When monoclinic CoNiSi4 (space group C2/m) (-3.6% uniaxial strain along [100], other dimensions held) is calculated with PBEsol, the theoretical E_g is 0.00 eV.

We ran HSE06 on β-GaSe (space group P63/mmc) and found that its theoretical E_g is 1.75 eV. In the lab, it shows a band gap of 2.09 eV (hexagonal).

We ran PBE+D3(BJ) on rhombohedral Cu2O (space group R-3m) and found that its theoretical E_g is 1.17 eV. Measurements on Cu2O (phase not stated) find a band gap of 2.1 eV (low temperature, from exciton series, optical absorption).

When 8H-ZnS (space group P6_3mc) is calculated with LDA, the theoretical E_g is 2.39 eV. Experimentally, ZnS (P63mc) has a band gap of 3.83 eV (8H).

We ran PBE+D3(BJ) on orthorhombic ordered MoS1.5Te0.5 (space group Imm2) and found that its theoretical E_g is 0.31 eV.

We ran PBEsol0 on orthorhombic Na2Pd3Se4 (space group Fddd) and found that its theoretical E_g is 1.75 eV.

When Pb3Zr2TiO9 (space group Pm) (+1% biaxial strain in the (001) plane) is calculated with optB86b-vdW, the theoretical E_g is 2.48 eV.

When anti-Ruddlesden-Popper Ca4P2O (+3.38% shear strain between [001] and [110]) is calculated with HSE06@PBE, the theoretical E_g is 2.16 eV.

We ran PBEsol on orthorhombic NbOTe (space group Pmn2_1) (at 20 GPa) and found that its theoretical E_g is 0.00 eV.

We ran PBEsol on PbSiC2 (space group P3m1) (-3% biaxial strain in the (0001) plane) and found that its theoretical E_g is 0.46 eV.

We ran PBEsol on hexagonal SnO2 (space group P6_222) and found that its theoretical E_g is 1.78 eV. In experiments on SnO2 (tetragonal, P42/mnm), the band gap is 3.6 eV.

We ran GW (G0W0 from PBE) on tetragonal BaTe2 (space group I4/mcm) (-1% biaxial strain in the (001) plane) and found that its theoretical E_g is 0.88 eV.

When VTaNbC3 (space group P3m1) is calculated with vdW-DF-cx, the theoretical E_g is 0.00 eV.

We ran HSEsol on orthorhombic HfO2 (space group Pca2_1) (at 8 GPa) and found that its theoretical E_g is 5.95 eV. Experiment gives HfO2 (phase not stated) a band gap of 5.6 eV (approximate, gate dielectric).

When tetragonal ordered Ga0.5Al0.5As (space group P-4m2) (on the lattice of GaAlP2) is calculated with HSE06, the theoretical E_g is 1.91 eV.

When rhombohedral Re2Co4TlGa (space group R-3m) is calculated with PBE (remark: not the ground state), the theoretical E_g is 0.00 eV.

When rock-salt AlN is calculated with r2SCAN0, the theoretical E_g is 7.31 eV. In experiments on AlN (phase not stated), the band gap is 6.2 eV (extrapolated to 0 K, Varshni fit).

We ran PBEsol on Sn5Ge5Si2 (space group Cm) and found that its theoretical E_g is 0.00 eV.

We ran PBEsol on YSc2In3N6 (space group C2/m) (+0.5% biaxial strain in the (010) plane) and found that its theoretical E_g is 1.82 eV.

We ran optB88-vdW on rhombohedral Nb2Si4C5 (space group R-3m) and found that its theoretical E_g is 0.00 eV.

When SnSO5 (space group Pnma) is calculated with HSE06, the theoretical E_g is 2.02 eV.

When tetragonal ordered Ba0.5Ca0.5ZrO3 (space group P4/mmm) (on the lattice of BaSrZr2O6) is calculated with LDA, the theoretical E_g is 3.11 eV.

We ran MS2 on tetragonal LaCo2Ge2 (space group I4/mmm) and found that its theoretical E_g is 0.00 eV.

When a sheet of Hf3S5Se (-0.75% biaxial strain in its plane) is calculated with PBEsol, the theoretical E_g is 0.87 eV.